{"formula": "Ba6In2ON", "sg": "Fm-3m", "xc": "PBEsol", "volume [Å³ per atom]": 32}